Computed values

Compound  Case  Functional  Remark  Result
(-111)-oriented monoclinic HfO2 after surface hydroxylation (2.3 × 10¹⁴ terminal and 2.3 × 10¹⁴ bridging OH groups/cm²)  C atom (in C10H24N3W; bonded to N and 3 C; C-N 1.50 Å, C-C 1.53 to 1.54 Å) of the adsorbed product of the step O-H* + W(NtBu)2(NMe2)2 → O-W(NtBu)2(NMe2)* + HNMe2, adsorbed at a surface density of 0.76 × 10¹⁴ per cm²  HSE06 ΔSCF on r²SCAN+rVV10 geometries  not checked against measurements; the product may have lower forms  core-level C 1s binding-energy shift (relative to C bonded to N and 3 C in gaseous W(NtBu)2(NMe2)2) -0.41 eV
dehydrated amorphous SiO2 with strained, exposed Si sites and 1.4 free OH/nm²  C atom (bonded to H, 2 C and Hf; one of 8 alike) of intact adsorbed Hf(MeCp)2Me(OMe), adsorbed at a surface density of 0.69 × 10¹⁴ per cm²  HSE06 ΔSCF on r²SCAN+rVV10 geometries  not checked against measurements; one small patch, and a learned potential made the glass; the surface is metastable, as it has a lower form  core-level C 1s binding-energy shift (relative to C bonded to H, 2 C and Hf in gaseous Hf(MeCp)2Me(OMe), a mean over 8 such atoms) -0.09 eV
pristine am-Al2O3 surface  C atom (bonded to 3 H and Al; one of 2 alike) of intact adsorbed AlMe3, adsorbed at a surface density of 0.90 × 10¹⁴ per cm²  r²SCAN ΔSCF on r²SCAN+rVV10 geometries  not checked against measurements; one small patch, and a learned potential made the glass; at best metastable, as a reacted form is lower  chemical shift of the carbon 1s binding energy relative to carbon bound to 3 H and Al in vapour-phase trimethylaluminium -0.49 eV; C 1s core-level shift in the initial-state approximation, referenced to C bonded to 3 H and Al in gaseous Al(CH3)3 0.18 eV; ΔBE_final(C 1s) vs. gas-phase AlMe3, C with 3 H and Al neighbours -0.67 eV